Computed values

monoclinic Li3InCl6 (C2/m) by GGA-PBEsol => total magnetic moment per atom 0.00 Bohr magnetons per atom
U4ZrSiSb3 (P-6c2) by GGA-PBE => site magnetic moment (max.) 2.37 μ_B, magnetization 0.00 T, modulus of the electron spin polarization P(E_F) 0.0 %, energy change from FM to the most stable non-FM ordering -11 meV per magnetic atom
NeLaOBr (P4/nmm) by r2SCAN+rVV10 => E_form -2.48 eV atom⁻¹
NbP2O7 (P-1) by r2SCAN meta-GGA (remark: the magnetic order is undecided) => total magnetic moment per atom 0.10 Bohr magnetons per atom
Ba2NiGe3 (P-62m) by r2SCAN meta-GGA => volume per atom 26.1 Å³/atom
LiAuI2 (P-42m) by r2SCAN+D4 => volume per atom 33.5 Å³/atom
RaUN3 (Pm-3m) by GGA-PBE => E_form -0.90 eV atom⁻¹
Rb2NaScF6 (Fm-3m) by GGA-PBE => volume per atom 16.7 Å³/atom
Mn5Fe2S8 (C2) by r2SCAN+rVV10 => theoretical E_gap 0.78 eV
RbK2Mn2F7 (I4/mmm) by PBEsol+DMFT at 600 K => magnetic-ion PDOS normalized to the total DOS at the poorer DMFT gap edge (0 when the gap is absent or determined by a wide band) 60 %, DMFT average long-lived local moment per Mn atom 4.9 μ_B
Li6YAlO6 (R3) by r2SCAN meta-GGA => E_form -2.47 eV atom⁻¹
Ba2LuUO6 (Fm-3m) by r2SCAN meta-GGA => site magnetic moment (max.) 0.88 μ_B, magnetization 0.00 T, energy change from FM to the most stable non-FM ordering -1 meV per magnetic atom
Ti3MoB2 (Amm2) by r2SCAN meta-GGA => mass density 5.82 g/cm³, cohesive energy (E_coh) 5.91 eV atom⁻¹, total DOS at the Fermi energy 0.79 per eV per atom
La2ScAlO6 (R-3) by HSE06 hybrid DFT => theoretical minimum direct band gap 6.14 eV, mass density 6.17 g/cm³, formation energy with respect to competing phases 23 meV atom⁻¹
defect chalcopyrite ZnGa2Se4 by r2SCAN meta-GGA => mass density 5.10 g/cm³, formation energy with respect to competing phases -26 meV atom⁻¹, cohesive energy (E_coh) 3.24 eV atom⁻¹ [lab value: density 5.21 g/cm³ (defect chalcopyrite, structure uncertain)]
EuRhH3 (Pm-3m) by r2SCAN meta-GGA => B_0 112 GPa
MnH2 (Fm-3m) by r2SCANh => total magnetic moment per atom 1.23 Bohr magnetons per atom
BiMnF8 (Cmmm) by r2SCAN+U => theoretical minimum direct band gap 0.81 eV
CuFe3TiS4 (P-43m) by r2SCAN meta-GGA => mass density 4.28 g/cm³, cohesive energy (E_coh) 4.46 eV atom⁻¹
CsAgCl3 (Pm-3m) by r2SCAN+rVV10 => total magnetic moment per atom 0.00 Bohr magnetons per atom
BeSiF6 (Imm2) by HSE06 hybrid DFT => theoretical E_gap 9.56 eV
Cs2Cd3SnAs4 (Ibam) by r2SCAN+rVV10 => volume per atom 29.7 Å³/atom
Ni8GaSi (P4/m) by r2SCAN+rVV10 => site magnetic moment (max.) 0.39 μ_B, magnetization 0.30 T, modulus of the electron spin polarization P(E_F) 46 %, energy change from FM to the most stable non-FM ordering 5.9 meV per magnetic atom
CsMnCl4 (P4/mmm) by r2SCAN+U+rVV10 => total magnetic moment per atom 0.67 Bohr magnetons per atom